cubic CdO (cadmium oxide) (Fm-3m, no. 225), (001) slab, 11.8-Å-thick slab | SevenNet-0 (machine-learned potential) | surface energy per unit area 0.5 J/m2; vs experimental value: CdO (Fm-3m): mean surface energy 0.5 J/m² (rough surface enthalpy from heat of dissolution of powder, heat of solution calorimetry)
CoNiCu6 (P3m1), (11-20) surface, 5.0 Å film | EAM (force field) | surface energy per unit area 1.8 J/m2
3R-CaGe2 (R-3m), (11-20) surface, 5.9 Å film | GGA-PBEsol | surface energy per unit area 1.0 J/m2
rhombohedral RbScS2 (R-3m, no. 166), (11-20) slab, 9.5-Å-thick slab | HSE | surface energy per unit area 0.5 J/m2